Calculated properties

| compound | space group | system | method | remark | result |
|---|---|---|---|---|---|
| dissociation of adsorbed SiH$_{2}$Cl$_{2}$ into adsorbed SiHCl$_{2}$ and H on the O-covered, Si-terminated Mo$_{3}$Si(110) surface (17.0 O nm⁻²) | - | 1.35 nm² cell | harmonic transition-state theory on RPBE//rev-vdW-DF2 | the layer has a lower arrangement that the search missed; the barrier may be too high, as the path starts above the reactants' lowest state; the surface itself rearranges; counts from the reactant's rearranged layer; the top may be too high, as its layer is in a higher form than the reactant's; the search may have missed a lower arrangement of the layer; may include a further rebuilding of the surface | log10 of the reactive sticking probability at 300 °C, assuming no blocking by the layer -70.0 |
| SiH2Cl2 adsorbed on fluorinated monoclinic ZrO2(001), with 7.5 bridging F per nm² | - | coverage 0.93 per nm², intact | RPBE-D3//r2SCAN+rVV10 | not checked against measurements; at best metastable, as a reacted form is lower in r2SCAN+rVV10 | E$_{ads}$ (negative for stable adsorption) -0.48 eV |
| alpha-quartz GeO$_{2}$ | P3$_{1}$21, #152 | complex formed by a nitrogen-on-oxygen substitution and a nitrogen-on-oxygen substitution ($\mathrm{N_{O}}$–$\mathrm{N_{O}}$), charge -1, spin 1/2, about C1 symmetry, nucleus: Ge with 3 O at 1.74 to 1.77 Å and 1 N at 1.81 Å, 1.81 Å from the atom with the most spin | PBEsol on HSE06 geometries | this charge is never the stable one; the isotropic part lacks core polarization | isotropic component of the germanium-73 hyperfine tensor 20.3 MHz; anisotropic ⁷³Ge hyperfine coupling constant b (A∥ = a + 2b) 0.45 MHz |
| amorphous indium gallium oxide with an atomic In:Ga ratio of 1:5 | - | O atom (neighbours Ga at 1.84 Å (which has 4 O), Ga at 1.92 Å (5 O), Ga at 2.01 Å (6 O); 2.8 Å from the defect) at an O vacancy holding one H (charge -1; as H on metal; the missing O was bonded to 3 Ga; nearest metals Ga at 1.9 Å, Ga at 2.1 Å, Ga at 2.2 Å, Ga at 3.2 Å and Ga at 3.3 Å) | r²SCAN | such values missed their lab check; a learned potential made the glass; metals trap two of the electrons, and in HSE06 such forms are almost never as stable as charge +1 | ¹⁷O QCC (C_Q) 4.62 MHz; asymmetry parameter η of the electric field gradient tensor 0.51 |
| F grain-boundary diffusion in bcc W, Σ9 (221)/[1-10] symmetric tilt boundary | - | - | RPBE | the same calculation in r2SCAN missed its lab check | ΔE$_{sub}$ of F relative to the most stable F state there 0.00 eV |
| the aqueous cleavage of the Si-N bond of SiF3-NHBH2 (a cluster model of SiBN) by HF with H3O⁺ | - | 3 further explicit waters, etchant at 1 mol/L, its parts already together, associative path | ωB97M-V/C-PCM//B3LYP-D4 | this method missed its lab check; in ωB97M-V/SMD it lies below a neighboring minimum, so is no barrier from that side | G(TS3, Si-N breaking) − ΣG(isolated reactants) at 25 °C 14.2 kJ mol⁻¹ |
| Si$_{0.5}$Ge$_{0.5}$(100) with each dimer bearing OH at its Si end and H at its Ge end, on alternating sides from dimer to dimer along the row | - | band of the Si-O stretch of OH bonded to Si (mixed with the bend of OH bonded to Si; motion of the slab's own bonds; the higher in wavenumber of 2 such; 2 modes per cell) at the reacting site before the step O-H* + MoO2Cl2 → O-MoO2Cl* + HCl, 1.2 nm² cell | r2SCAN+rVV10 | one random arrangement of the alloy | ⟨d⟩ of the stretching bonds 1.660 Å; Cartesian interatomic force constant along the bond 24.4 eV/Å²; fraction of the band's vibrational character from the assigned motion 45 % |
| non-crystalline In–Ga–Zn oxide with [In]:[Ga]:[Zn] = 1:3:6 | - | O atom (bonded to 1 Ga and 3 Zn at 1.88 to 2.00 Å), defect-free, quenched sample 5 | HSE06 on r2SCAN geometries | such values missed their lab check; a learned potential made the glass | ¹⁷O QCC (C_Q) -3.01 MHz |
| Si substituting for Se in free-standing monolayer 1T-HfSe$_{2}$ | - | - | rev-vdW-DF2 | depends on the cell's size; such values missed their lab check | (0/-1) acceptor level above the valence band 0.51 eV; (0/-1) acceptor level below the conduction band 0.06 eV; vacuum-referenced (0/-1) charge transition level -5.18 eV |
| Br-terminated Si(100)-(2×1) (one Br per dimer atom) | - | C atom (in C2H6In; bonded to 3 H and In; one of 2 alike) of reacted InMe3 (split into C2H6BrIn (with Br from the slab, with no bond to the surface) and CH3 (on Si)), coverage 0.85 per nm² | PBEsol ΔSCF on r2SCAN+rVV10 geometries | not checked against measurements; other products may be lower | C 1s core-level shift relative to C bonded to 3 H and In in gas-phase InMe3 -0.86 eV |
| interstitial H near the interfaces of Hf$_{0.5}$Zr$_{0.5}$O$_{2}$ over SiO$_{2}$ on Si(001) | - | 0.7 Å into the amorphous SiO2 from interface 2, the first interface of SiO2 with Hf0.5Zr0.5O2, bonded to 1 O at charge +1, bonded to 1 Hf + 1 Zr at charge -1 | HSE | one site in one model; the H stays a proton, with its electrons on the stack's own atoms; this method missed its lab check | isotropic 177Hf hyperfine parameter at the most spin-polarized atom in charge state 0 255.3 MHz |
| cyclo[CH(O)CHCHCHCH]* → CHCHCHCHCHO* on Pt(111) | - | - | harmonic transition-state theory on r2SCAN+rVV10//rev-vdW-DF2 | the same calculation in rev-vdW-DF2 missed its lab check on barriers | log10 of the forward rate coefficient in s⁻¹ at 200 °C 4.3; log10 of the forward rate coefficient in s⁻¹ at 300 °C 6.0; log10 of the forward rate coefficient in s⁻¹ at 400 °C 7.1; decadic logarithm of the backward rate coefficient in s⁻¹ at 300 °C 3.0 |
| Ru | P6$_{3}$/mmc, #194 | interstitial-substitutional N-S pair (S on the Ru site), 96-site supercell | r²SCAN | - | N–S separation in the most stable configuration found 2.53 Å |
| m-HfO$_{2}$ | - | complex formed by a scandium-on-hafnium substitution and a tungsten-on-hafnium substitution ($\mathrm{Sc_{Hf}}$–$\mathrm{W_{Hf}}$), charge 0, spin 1/2, about C1 symmetry, nucleus: Hf with 7 O at 2.04 to 2.29 Å, 3.39 Å from the atom with the most spin | r2SCAN on HSE06 geometries | hardly checked against measurements for such a metal; the isotropic part lacks core polarization | isotropic component of the ¹⁷⁷Hf hyperfine tensor 5.05 MHz; ¹⁷⁷Hf anisotropic hyperfine parameter b (A∥ = a + 2b) 0.68 MHz |
| low-cristobalite SiO$_{2}$(101) (single-silanol coverage: 4.9 nm⁻²) | - | band of the Si-O stretch of OH bonded to Hf and Si (one mode per cell) at the reacting site before the step O-Hf(OMe)3* + H2O → O-Hf(OH)(OMe)2* + MeOH (earlier: Hf(OMe)4 monomer binds at O-H and loses OMe as MeOH), 1.6 nm² cell | r2SCAN+rVV10 | - | ⟨d⟩ of the stretching bonds 1.665 Å; Cartesian interatomic force constant along the bond 20.3 eV/Å² |
| non-crystalline In–Ga–Zn oxide with [In]:[Ga]:[Zn] = 2:1:2 | - | O atom (bonded to 3 In; 2.97 Å from the defect) at an O vacancy holding one H (charge +1; as H on metal; the missing O was bonded to 3 In and 1 Zn; nearest metals In at 1.8 Å, Zn at 2.0 Å, In at 2.2 Å, Ga at 3.5 Å and Zn at 3.7 Å) | LAK on r2SCAN geometries | such values missed their lab check; a learned potential made the glass; includes a lasting rearrangement of the glass | ¹⁷O QCC (C_Q) 3.69 MHz |
| OsSi | Pm-3m, #221 | free-standing [110] nanowire (d = 0.79 nm), 16 atoms per repeat, as Os8Si8, 300 K, current along the wire | PBEsol on rescaled r2SCAN geometries | not checked against measurements | G$_{ball}$ 6.38 G₀; ballistic conductance per unit area 1.01 ×10¹⁵ S/m²; per-area ballistic conductance ratio (G/A)/(G/A)_bulk 2.15; ratio of electrical conductivity to that of the bulk for a common constant relaxation time 0.872; majority-spin fraction of the ballistic conductance 46 % |
| interstitial Zn near a-SiO$_{2}$ on a-InGaZnO$_{4}$, model 2 | - | 0.7 Å into the amorphous SiO2 from interface 1, bonded to 4 O at charge +2, bonded to 4 O at charge 0 | HSE | one site in one model; a metastable level; includes a wider rearrangement of the stack; this method missed its lab check; includes rebonding | vertical defect level above the valence band edge of amorphous InGaZnO$_{4}$, charge state +1 to 0 3.25 eV; lattice relaxation energy following the vertical +1 → 0 transition 1.22 eV; vertical defect level above the valence band edge of amorphous InGaZnO$_{4}$, charge state 0 to +1 0.67 eV; lattice relaxation energy following the vertical 0 → +1 transition 1.35 eV; mass-weighted structural difference between the equilibrium geometries in charge states +1 and 0 15.6 amu^½ Å |
| hydrogen interstitial (H_i) in amorphous In-W oxide with In:W = 5:1 | - | mean over sites | HSE | a learned potential made the glass; not checked against measurements | minimum activation energy for a single proton jump to another O, charge state +1 0.81 eV |
| Cu | Fm-3m, #225 | Pb solute atom at the (111) surface, unreconstructed, with the B step (close-packed, with a triangular microfacet), on the vicinal (332) surface with terraces 11.7 Å wide, one Pb per 7.6 Å of step, with Pb in place of a step-edge Cu atom | GGA-PBEsol | converged only to about 0.04 eV | change in work function (Φ − Φ$_{clean}$) -0.08 eV |
| 2H-WSe$_{2}$ | - | tungsten vacancy ($\mathrm{V_{W}}$), net spin 3 μB at charge -1 and 2 μB at charge -2 | r²SCAN | the spin is unsure; a lower electronic state was found; an unsure charge correction; such values missed their lab check | energy released on relaxing charge state -1 from the equilibrium geometry of charge state -2 to its own 0.10 eV; Huang–Rhys factor S for relaxation in charge state -1 from the geometry of charge state -2 9.8; effective mode energy in charge state -1, one-dimensional -1/-2 configuration coordinate 10 meV; energy released on relaxing charge state -2 from the equilibrium geometry of charge state -1 to its own 0.12 eV; Huang–Rhys factor S for relaxation in charge state -2 from the geometry of charge state -1 12; effective mode energy in charge state -2, one-dimensional -1/-2 configuration coordinate 10 meV |
| reaction Ir(C2H4)2(Cp)* + H* → Ir(C2H4)2* + CpH* on Si-terminated IrSi(011) (axes b < a < c) | - | - | harmonic transition-state theory on r2SCAN+rVV10//rev-vdW-DF2 | the same calculation in rev-vdW-DF2 missed its lab check on barriers; the path may rise further; the barrier may be far too high, as the path may not begin at the reactant's lowest pose; only an estimate, as no saddle converged | log10 k$_{fwd}$ (s⁻¹ per site, unit coverages) at 200 °C -5.9; log10 k$_{fwd}$ (s⁻¹ per site, unit coverages) at 300 °C -2.2; log10 k$_{fwd}$ (s⁻¹ per site, unit coverages) at 400 °C 0.4; log₁₀(k_−1/s⁻¹), reverse step, per site with θ = 1 for each reacting adsorbate, T = 300 °C -17.8 |
| SiH$_{2}$Cl on Si-terminated tetragonal MoSi$_{2}$(112) with 9.7 CO nm⁻² preadsorbed | - | 1.24 nm² cell | rev-vdW-DF2 | the surface itself rearranges; the layer rearranges into a lower form than its reference; an adsorbed state may be short-lived; the layer has a lower arrangement that the search missed; may include a further rebuilding of the surface | nearest-neighbour distance from adsorbate Si to surface Si 2.38 Å; Si-H bond length of the adsorbed species 1.49 Å; Si-Cl bond length of the adsorbed species 2.10 Å |
| MFM capacitor at V = 0 (film: Pca21 HfO$_{2}$ (111), both electrodes: Ru (0001)) | - | 6 cation planes thick, hcp Ru strained to fit the film, abrupt single-domain model, polarization counted from cubic fluorite, with 1/2 N added for each outermost cation at its top interface, polarized away from the top interface | TASK on r2SCAN+rVV10 geometries | not checked against measurements | n-type Schottky barrier shift at the top interface with respect to the stoichiometric case 0.42 eV |
| ZnTe | F-43m, #216 | complex formed by a phosphorus-on-tellurium substitution and a hydrogen interstitial defect ($\mathrm{P_{Te}}$–$\mathrm{H_{i}}$), in its lowest form at each charge | r²SCAN | not checked against measurements | P$_{min}$ (q = 0), lowest principal value of the elastic dipole tensor P$_{ij}$ (P > 0 for expansion) -2.4 eV; intermediate eigenvalue of the elastic dipole tensor in charge state 0 (positive for lattice expansion) -2.4 eV; highest principal component of the elastic dipole tensor, P$_{max}$ (charge state 0, positive for expansion of the host) 0.3 eV |
| a free-standing (0001) film of 6 cation layers cut from wurtzite (P63mc) ZnO | - | 2×2 cell, with 4 × (OH⁻ added on the positive face and H⁺ added on the negative face) per 36 Å² cell | r2SCAN on r2SCAN+rVV10 geometries | not checked against measurements; unsure, as the film's gap is nearly or fully closed in r2SCAN+rVV10; without spin, though a triplet is lower in r2SCAN+rVV10; includes the effect of the field from its faces' net charge | slab energy in excess of the bulk crystal and free H$_{2}$O at 0 K, divided by the total area of both surfaces 1.171 J m⁻²; total energy minus the energies of bulk wurtzite (B4, P63mc) and isolated H$_{2}$O at 0 K 220.3 meV per cation |
| ordered Hf$_{0.5}$Zr$_{0.5}$O$_{2}$ | Pc, #7 | complex formed by a silicon-on-hafnium substitution and a tungsten-on-hafnium substitution ($\mathrm{Si_{Hf}}$–$\mathrm{W_{Hf}}$), polar orthorhombic phase, Hf and Zr in alternate (001) planes, charge 0, spin 1, about C1 symmetry, nucleus: Hf with 7 O at 2.03 to 2.30 Å, 3.74 Å from the atom with the most spin | HSE | hardly checked against measurements for such a metal; the isotropic part lacks core polarization | isotropic component of the ¹⁷⁷Hf hyperfine tensor 3.31 MHz; ¹⁷⁷Hf anisotropic hyperfine parameter b (A∥ = a + 2b) 0.28 MHz |
| initially bare Mo(211), after adsorbing 4.1 N per nm² | - | removal of one surface atom as Mo(g), 0.97 nm² cell | RPBE//r2SCAN+rVV10 | not checked against measurements; a rebuilt layer, which a real surface needn't reach; an upper bound; r2SCAN+rVV10's magnetism here may be an artefact | removal energy at the easiest site found, with any ligands taken from the surface 6.37 eV |
| all-amorphous HfO$_{2}$-on-InGaZnO$_{4}$ stack | - | model's only O atom bonded to two Hf in the amorphous HfO2 in a stack | PBEsol on HSE06 geometries | atoms' shifts narrowly missed their lab check; one small model of the interface | initial-state O 1s core-level shift relative to the mean line inside amorphous HfO$_{2}$ -0.14 eV |
| anatase TiO$_{2}$(001) hydroxylated to 4.7 terminal OH groups/nm² | - | surface Ti atom (bonded to 5 O, and to O of the adsorbate; 1.6 Å below the adsorbate-free surface's top heavy atom; one of 2 alike) beside intact adsorbed Si(nPr)(OMe)3, coverage 0.78 per nm² | r2SCAN on r2SCAN+rVV10 geometries | the real surface's full reconstruction is left out | Bader effective charge of titanium in the ground state 2.33 e; spread of the Ti 2p3/2 initial-state shifts across like atoms (highest minus lowest) 0.28 eV |
| association complex formed by AlH$_{2}$(C$_{2}$H$_{5}$) and BH$_{3}$ in the gas phase before they exchange ligands to yield AlH$_{3}$ and BH$_{2}$CH$_{2}$CH$_{3}$ | - | singlet | PW6B95-D3(BJ)//ωB97X-D3(BJ) | not checked against measurements | enthalpy at 298 K with respect to the infinitely separated reactants -181.3 kJ mol⁻¹ |
| 4H-SiC | - | complex formed by a phosphorus-on-silicon substitution and a fluorine interstitial defect ($\mathrm{P_{Si}}$–$\mathrm{F_{i}}$), 4H polytype, charge +1, spin 1/2, on the quasi-cubic site of Si, about C1 symmetry, nucleus: C with 4 Si at 1.87 to 1.89 Å, 2.68 Å from the atom with the most spin | PBEsol on HSE06 geometries | this charge is never the stable one | carbon-13 contact hyperfine coupling 34.5 MHz; b(¹³C) (where A∥ = a + 2b) 6.70 MHz; spin-up minus spin-down electron count in the atom's Voronoi cell 0.067 electrons |